Within r2SCAN+D3(BJ), Ga₃Al₃TeSe₂S₃ [P31m, No. 157] (ε_biax = +2% in the (0001) plane) is found to have a cell volume per atom of 24.9 Å3/atom.
Mg₂Hg₂TeSe₃ [Cm, No. 8] was studied in optB86b-vdW (remark: doubtful: it includes the strain energy of another functional's geometry), where its formation energy referenced to the Cm phases of MgHgSe₂ and MgHgTe₂ equals 9.046 meV atom⁻¹.
Mg₂Pd₃Zn [P4/mmm, No. 123] was studied in PBEsol (remark: without LO-TO splitting), where its highest-frequency Γ mode without LO–TO splitting equals 294 cm⁻¹.
Within DSH, molybdenum trisulphide [Pnma, No. 62] is found to have a computed band gap E_g of 1.60 eV.
TiMoSi₄ [C2/m, No. 12] was studied in r2SCAN+D3(BJ)-ATM, where its density of electronic states g(E) within roughly 0.2 eV on either side of the Fermi level equals 0.302 states/eV per atom.
MoW₃O₁₂ [Pm, No. 6] was studied in PBEsol (remark: doubtful), where its electron effective mass equals 0.36 m0.
Within r²SCAN, Cd₃ZnS₄ [P4̄3m, No. 215] (3 GPa) is found to have a cell volume per atom of 22.9 Å3/atom.
CaPdGa₂Ge [I4mm, No. 107] was studied in r²SCAN (remark: without LO-TO splitting), where its highest-frequency Γ mode without LO–TO splitting equals 230 cm⁻¹.
ScZrRuPt [F-43m] (+1% biaxial strain in the (001) plane) was studied in BLYP (remark: doubtful), where its strain energy per atom equals 0.087 meV atom⁻¹.
Within LDA, CuCd2InSe4 [Cm] is found to have a cell volume per atom of 25.5 Å3/atom.
CsNa₂P [Pmmn, No. 59] was studied in HSE06, where its cell volume per atom equals 32.0 Å3/atom.
mercury(II) cyanamide [P2₁/c, No. 14] was studied in HSE06, where its computed band gap E_g equals 3.22 eV.
NbVFe₂Sb₂ [P4̄m2, No. 115] was studied in r²SCAN, where its density equals 8.299 g/cm³, its average nearest-neighbor distance ⟨d_NN⟩ equals 2.525 angstrom, its average distance d_avg from Nb to the 4 nearest atoms equals 2.549 angstrom and its average distance d_avg from V to the 4 nearest atoms equals 2.514 angstrom.
Within r²SCAN, InAl4SbAs4 [Imm2] (+1% biaxial strain in the (001) plane) is found to have a unit-cell edge length a of 4.186 angstrom, a b of 4.186 angstrom, a lattice constant c of 29.01 angstrom, a density of 4.208 g/cm³, an average nearest-neighbor distance ⟨d_NN⟩ of 2.519 angstrom and a minimum first-shell distance around As of 2.483 angstrom.
Within r²SCAN, Ruddlesden-Popper Ba2ZrO4 [I4/mmm] is found to have a lowest optical phonon frequency at Γ (imaginary shown as negative) of 82.55 cm⁻¹, a mean electronic dielectric constant ε_∞ of 4.152, a static refractive index n(0) averaged over directions of 2.038 and an extraordinary minus ordinary refractive index of 0.033.
Within rev-vdW-DF2, ZrInZn₂ [I4̄m2, No. 119] is found to have a density of electronic states g(E) within roughly 0.2 eV on either side of the Fermi level of 0.821 states/eV per atom and an average Fermi velocity of 4.167 10⁵ m/s.